Calculated properties

Crystal & Symmetry & System & Functional & Remark & Result & expt. \\
\hline
fcc gold & - & (111) surface plane, 14.1 Å thick & DFT-r2SCAN & - & WF 5.19 eV & work function 5.31 eV (fcc, (111) face) \\
Y$_2$ScInN$_4$ & Pmmm & - & SevenNet-0 (machine-learned potential) & - & average volume per atom 13.7 Å³/atom & - \\
Cd4HgTe5 & Imm2 & (100) surface, 4.6 Å film & DFT-PBEsol & - & surface energy 0.22 J m-2 & - \\
GaYAlN$_3$ & C2/m & - & DFT-PBEsol & - & electron band mass 0.42 m_e & - \\
ZrTiN2 & R-3m & neutral N interstitial, 28-atom cell, from the pure elements & optB88-vdW & doubtful: it includes the strain energy of another functional's geometry & defect formation enthalpy ΔH$_f$ 4.16 eV & - \\
In4BAs2Sb3 & Cm & neutral In-on-As antisite (site 2 of 2), 30-atom cell & DFT-r2SCAN & - & electronic density of states near the Fermi level (within about 0.4 eV) 0.226 states/eV per atom & - \\
BaTe (barium monotelluride) & - & slab cut parallel to the (110) plane, with a thickness of about 10 Å & PBE0@PBE & - & calculated bandgap 2.98 eV & - \\
Ca2SnPCl3 & P4/mmm & S substitutional on P (S_P), 1 out of 4 & PET-OMat-S (machine-learned potential) & - & substitution energy E$_{sub}$ -0.92 eV & - \\